First-principles data

RhSn2 [No. 140], biaxially strained by +3% in the (110) plane, cell otherwise fixed | MACE-MPA-0 (machine-learned potential) (remark: without LO-TO splitting) | top zone-centre optical mode 129 cm-1
CaCd2Sr [No. 225] | r²SCAN (remark: without LO-TO splitting) | top zone-centre optical mode 151 cm-1
LuCuO2 [R-3m] | LDA (remark: without LO-TO splitting) | top zone-centre optical mode 710 cm-1
Ag3BiS4 [No. 121] | r²SCAN (remark: without LO-TO splitting) | top zone-centre optical mode 260 cm-1